DFT results

crystal & space group & theory & remark & result \\
\hline
Ag$_{2}$S$_{2}$SnTe$_{2}$Zn & Fmm2, orthorhombic & HSE06 & - & atomic volume 27.5 Å^3/atom \\
CaCs$_{2}$O$_{8}$S$_{2}$ & R-3m, rhombohedral & RS-DDH & - & calculated direct band gap 9.331 eV \\
Ca$_{6}$S$_{5}$Se & P-62m, hexagonal & PBEsol & without LO-TO splitting & top zone-centre optical mode 304 cm^-1 \\
GeI$_{2}$SSr$_{4}$ & P2/m, monoclinic & optB88-vdW & doubtful: the gap is so narrow that the bands may be inverted & m$_{h}$* (harmonic average over directions) 0.248 m0 \\